Simulation summary

Zn migration along the Σ9 (114)[1-10] symmetric tilt GB of bcc Mo by GGA-PBEsol (remark: the same calculation in r2SCAN missed its lab check) => energy of the segregated solute minus that at its most stable site in bulk Mo -0.66 eV